First-principles data

orthorhombic CsGdSiS4(011) (P212121), terminated by half a plane of S, with half a plane of Gd, S, Si, half a plane of S and S beneath, from the bulk band edges / r2SCAN+rVV10 / IP 6.04 eV
rhombohedral Mg3N2(10-11) (R-3c), Mg-terminated, with N, Mg and N beneath / r²SCAN / calculated surface band gap 1.01 eV